| Compound | System | Functional | Shortest bond length from La to hydroxide [Å] | Longest bond length from La to hydroxide [Å] | Shortest bond length from La to water [Å] | Longest bond length from La to water [Å] |
|---|---|---|---|---|---|---|
| [La(OH)$_{2}$(H$_{2}$O)$_{5}$]+ in water | distorted pentagonal bipyramidal, singlet | B3LYP-D4/C-PCM with no outer waters | 2.301 | 2.429 | 2.635 | 2.783 |